Calculated properties

PBE0 predicts that GeClF3 in Cmc21 (at 4 GPa) has a theoretical lowest direct band-gap energy E_dir of 6.955 eV.